First-principles data

crystal & symmetry & case & functional & result \\
\hline
monoclinic La$_{4}$GeBiTe$_{2}$ & P2/m, #10 & (111) surface, La-terminated, with La$_{2}$GeBiTe$_{2}$ beneath & r²SCAN+rVV10 & outward displacement of the outermost La atoms relative to the slab centre -0.24 Å \\
monoclinic ordered CuAlTe$_{1.5}$S$_{0.5}$ & C2, #5 & (110) surface, Cu-terminated, with Te beneath, from the bulk band edges & HSE06 & ionisation energy 5.43 eV \\